Q: What does r2SCAN give for In₆SbO₁₂ (space group R3̄, No. 148)?
A: The electrons per atom (filled shells, Sb 5p) is 1.1, the band centre from the Fermi level (filled shells, Sb 5p) is -4.13 eV, the electrons per atom (filled shells, O 2p) is 4.9 and the band centre from the Fermi level (filled shells, O 2p) is -2.03 eV.

Q: What does r²SCAN+U+rVV10 give for MnCl₂·2H₂O (space group C2/m, No. 12)?
A: The electrons per atom (filled shells, Cl 3p) is 5.6 and the band centre from the valence band top (filled shells, Cl 3p) is -2.34 eV.

Q: What does r2SCAN give for PdRu₂V (space group P4/mmm, No. 123)?
A: The electrons per atom (filled shells, V 3d) is 3.8, the band centre from the Fermi level (filled shells, V 3d) is -2.14 eV, the electrons per atom (filled shells, Ru 4d) is 7.3, the band centre from the Fermi level (filled shells, Ru 4d) is -2.74 eV, the electrons per atom (filled shells, Pd 4d) is 9.1 and the band centre from the Fermi level (filled shells, Pd 4d) is -4.13 eV.

Task: estimate the r2SCAN result for GaCuPdNi (space group I4̄m2, No. 119).
Answer: electrons per atom (filled shells, Ni 3d) 8.9, band centre from the Fermi level (filled shells, Ni 3d) -1.58 eV, electrons per atom (filled shells, Pd 4d) 9.3, band centre from the Fermi level (filled shells, Pd 4d) -3.74 eV, electrons per atom (filled shells, Cu 3d) 9.7 and band centre from the Fermi level (filled shells, Cu 3d) -2.88 eV

Task: estimate the r2SCAN result for PtMgBaGe₂ (space group I4̄m2, No. 119).
Answer: electrons per atom (filled shells, Ba 5p) 6.0, band centre from the Fermi level (filled shells, Ba 5p) -13.08 eV, electrons per atom (filled shells, Pt 5d) 9.1, band centre from the Fermi level (filled shells, Pt 5d) -3.00 eV, electrons per atom (filled shells, Ge 4s) 1.6 and band centre from the Fermi level (filled shells, Ge 4s) -8.32 eV

Task: estimate the r²SCAN+rVV10 result for C20H14Br2 (space group P21/c).
Answer: electrons per atom (filled shells, C 2p) 3.1, electrons per atom (filled shells, H 1s) 0.7, band centre from the valence band top (filled shells, H 1s) -5.84 eV, electrons per atom (filled shells, Br 4p) 5.1 and band centre from the valence band top (filled shells, Br 4p) -2.98 eV

Q: What does r²SCAN+rVV10 give for SiP₄H₈ (space group P2₁/c, No. 14)?
A: The electrons per atom (filled shells, Si 3p) is 2.4, the electrons per atom (filled shells, P 3p) is 3.5, the band centre from the valence band top (filled shells, P 3p) is -2.55 eV, the electrons per atom (filled shells, H 1s) is 1.0 and the band centre from the valence band top (filled shells, H 1s) is -5.52 eV.

Q: What does r2SCAN give for GaHgRbF₆ (space group P312, No. 149)?
A: The electrons per atom (filled shells, Rb 4p) is 6.0, the band centre from the valence band top (filled shells, Rb 4p) is -6.99 eV, the electrons per atom (filled shells, Hg 5d) is 9.9, the band centre from the valence band top (filled shells, Hg 5d) is -3.42 eV, the electrons per atom (filled shells, Ga 4s) is 0.4 and the band centre from the valence band top (filled shells, Ga 4s) is -5.23 eV.

Q: What does r2SCAN give for La2Pt6GaSi (space group Pmmn)?
A: The electrons per atom (filled shells, Ga 4s) is 1.2, the band centre from the Fermi level (filled shells, Ga 4s) is -7.39 eV, the electrons per atom (filled shells, Ga 4p) is 2.3, the band centre from the Fermi level (filled shells, Ga 4p) is -3.59 eV, the electrons per atom (filled shells, Si 3p) is 2.8 and the band centre from the Fermi level (filled shells, Si 3p) is -4.52 eV.

Task: estimate the r2SCAN result for KNbO₈P₂ (space group P2₁/c, No. 14).
Answer: electrons per atom (filled shells, K 3p) 6.0, band centre from the valence band top (filled shells, K 3p) -10.44 eV, electrons per atom (filled shells, Nb 4d) 2.6, band centre from the valence band top (filled shells, Nb 4d) -3.35 eV, electrons per atom (filled shells, P 3p) 1.1 and band centre from the valence band top (filled shells, P 3p) -5.03 eV

Task: estimate the r2SCAN result for NiTeS₂ (space group R3̄m, No. 166).
Answer: electrons per atom (filled shells, S 3p) 4.6 and band centre from the Fermi level (filled shells, S 3p) -3.78 eV

Q: What does r²SCAN+U give for CuCo2(AsO4)2 (space group P-1)?
A: The electrons per atom (filled shells, Cu 3d) is 9.2, the band centre from the valence band top (filled shells, Cu 3d) is -3.78 eV, the electrons per atom (filled shells, Co 3d) is 7.2, the band centre from the valence band top (filled shells, Co 3d) is -2.42 eV, the electrons per atom (filled shells, As 4s) is 0.5 and the band centre from the valence band top (filled shells, As 4s) is -9.36 eV.

Task: estimate the r²SCAN+rVV10 result for Pa₃LiK₄Se₈ (space group R3̄m, No. 166).
Answer: electrons per atom (filled shells, K 3p) 6.0, band centre from the Fermi level (filled shells, K 3p) -15.07 eV, electrons per atom (filled shells, Pa 6d) 2.4, electrons per atom (filled shells, Pa 5f) 1.8, band centre from the Fermi level (filled shells, Pa 5f) -1.09 eV and electrons per atom (filled shells, Se 4p) 4.7

Task: estimate the r2SCAN result for In₄Pd₂YBa (space group Amm2, No. 38).
Answer: electrons per atom (filled shells, In 5s) 1.2, band centre from the Fermi level (filled shells, In 5s) -5.79 eV, electrons per atom (filled shells, In 5p) 2.3 and band centre from the Fermi level (filled shells, In 5p) -2.71 eV

Task: estimate the r²SCAN+U result for Cr₃CoY₄O₁₂ (space group P1̄, No. 2).
Answer: electrons per atom (filled shells, O 2p) 5.0 and band centre from the valence band top (filled shells, O 2p) -3.32 eV

Q: What does r2SCAN give for Mo₈Hf₃Sc (space group R3m, No. 160)?
A: The electrons per atom (filled shells, Sc 3d) is 1.7, the band centre from the Fermi level (filled shells, Sc 3d) is -1.29 eV, the electrons per atom (filled shells, Hf 5d) is 2.9, the band centre from the Fermi level (filled shells, Hf 5d) is -1.62 eV, the electrons per atom (filled shells, Mo 4d) is 5.3 and the band centre from the Fermi level (filled shells, Mo 4d) is -2.22 eV.

Task: estimate the r²SCAN+rVV10 result for CeLa₃K₄S₈ (space group R3̄m, No. 166).
Answer: electrons per atom (filled shells, K 3p) 6.0, band centre from the valence band top (filled shells, K 3p) -14.38 eV, electrons per atom (filled shells, La 5d) 1.7, electrons per atom (filled shells, La 4f) 0.2, band centre from the valence band top (filled shells, La 4f) -2.47 eV and electrons per atom (filled shells, Ce 5d) 1.7

Task: estimate the r2SCAN result for ZnTaTi₂C (space group P4/mmm, No. 123).
Answer: electrons per atom (filled shells, Ti 3d) 2.9, band centre from the Fermi level (filled shells, Ti 3d) -2.11 eV, electrons per atom (filled shells, Ta 5d) 4.2, band centre from the Fermi level (filled shells, Ta 5d) -2.60 eV, electrons per atom (filled shells, Zn 3d) 9.9 and band centre from the Fermi level (filled shells, Zn 3d) -7.10 eV

Task: estimate the r2SCAN result for In₅Ag (space group P4/mmm, No. 123).
Answer: electrons per atom (filled shells, Ag 4d) 9.8, band centre from the Fermi level (filled shells, Ag 4d) -5.24 eV, electrons per atom (filled shells, In 5s) 1.3, band centre from the Fermi level (filled shells, In 5s) -4.66 eV, electrons per atom (filled shells, In 5p) 1.8 and band centre from the Fermi level (filled shells, In 5p) -3.64 eV

Q: What does r2SCAN give for Sn₂InCa₈ (space group C2/m, No. 12)?
A: The electrons per atom (filled shells, In 5s) is 1.6, the band centre from the Fermi level (filled shells, In 5s) is -5.54 eV, the electrons per atom (filled shells, In 5p) is 3.8, the band centre from the Fermi level (filled shells, In 5p) is -1.40 eV, the electrons per atom (filled shells, Sn 5s) is 1.7 and the band centre from the Fermi level (filled shells, Sn 5s) is -7.52 eV.

Task: estimate the r²SCAN+rVV10 result for AlInBa₂Se₅ (space group Cmc2₁, No. 36).
Answer: electrons per atom (filled shells, Ba 5p) 6.0, band centre from the valence band top (filled shells, Ba 5p) -12.09 eV, electrons per atom (filled shells, In 5s) 1.0, band centre from the valence band top (filled shells, In 5s) -5.40 eV, electrons per atom (filled shells, In 5p) 1.6 and electrons per atom (filled shells, Al 3p) 1.7

Task: estimate the r²SCAN+rVV10 result for CeLa₂K₃Se₆ (space group C2/m, No. 12).
Answer: electrons per atom (filled shells, Ce 4f) 1.2, band centre from the valence band top (filled shells, Ce 4f) -0.24 eV, electrons per atom (filled shells, Se 4p) 4.8 and band centre from the valence band top (filled shells, Se 4p) -2.58 eV

Task: estimate the r2SCAN result for Sn₃ZnIr₄Sr₂ (space group P4̄m2, No. 115).
Answer: electrons per atom (filled shells, Ir 5d) 8.4, band centre from the Fermi level (filled shells, Ir 5d) -2.38 eV, electrons per atom (filled shells, Zn 3d) 10, band centre from the Fermi level (filled shells, Zn 3d) -7.07 eV, electrons per atom (filled shells, Sn 5s) 1.5 and band centre from the Fermi level (filled shells, Sn 5s) -8.12 eV

Task: estimate the r²SCAN+rVV10 result for CH₅ClN₆ (space group P2₁/c, No. 14).
Answer: electrons per atom (filled shells, C 2p) 2.0, band centre from the valence band top (filled shells, C 2p) -6.45 eV, electrons per atom (filled shells, H 1s) 0.5, band centre from the valence band top (filled shells, H 1s) -7.65 eV, electrons per atom (filled shells, N 2p) 3.5 and band centre from the valence band top (filled shells, N 2p) -5.38 eV